* Ba3Ru2O10 (P3), temperature: 300: Boltzmann equation in r²SCAN mean relative phonon linewidth at 300 K (r2SCAN) 5.6 %, proportion of the phonon thermal conductivity due to interband tunnelling at 300 K in r2SCAN 54 %
* Cr3Cs2Te4 (C2/c), temperature: 300: Boltzmann equation in r²SCAN mean relative phonon linewidth at 300 K (r2SCAN) 2.9 %, proportion of the phonon thermal conductivity due to interband tunnelling at 300 K in r2SCAN 12 %